First-principles data

PBE predicts that SrPbTiSnO6 in F-43m (remark: doubtful: the cell and its end members may not have kept one structure) has a ΔH_mix relative to Pb2TiSnO6 (Fm-3m) and Sr2TiSnO6 (Fm-3m) of -1.325 meV/atom.